Simulation summary

When a freestanding sheet of trigonal In₂SeS in #164 (1-layer slab) is calculated with PBE+D3(BJ), the hole eff. mass (directional harmonic avg.) is 3.849 m_e.
When rhombohedral Al₅P₃As₂ in #160 is calculated with PBE, the mean atomic volume is 21.9 Å³ per atom.